r2SCAN+SOC + Boltzmann transport with a constant relaxation time gives tetragonal Li2Sn5 (P4/mbm) (after r2SCAN structural relaxation) (remark: the same calculation in r2SCAN missed its lab check on Hall coefficients for a constant mean free path; a component's sign depends on the scattering that is assumed) an ordinary Hall coefficient R0 at 295 K in a weak field parallel to a (negative for electron-like carriers) of 0.386 ×10⁻¹⁰ m³/C, an initial slope dρ_H/dB of the ordinary Hall resistivity at 295 K for B ∥ c (negative if electron-like) of 0.210 ×10⁻¹⁰ m³/C and an ordinary RH at 295 K (low-field limit, directional average, negative if electron-like) of 0.327 ×10⁻¹⁰ m³/C.